First-principles data

At the r2SCAN level, a Ga atom (bonded to 4 O; 3.38 Å from the defect) at interstitial H (charge +1; as a hydroxyl; nearest metals Ga at 2.4 Å, Zn at 2.6 Å, Ga at 3.2 Å, In at 3.2 Å and Ga at 3.4 Å) in low-density non-crystalline InGaZnO4 (mass density 4.75 g/cm³) (remark: such values missed their lab check; a learned potential made the glass; includes a lasting rearrangement of the glass) shows a ⁷¹Ga quadrupolar coupling constant C_Q of -17.3 MHz and an EFG asymmetry parameter η of 0.83.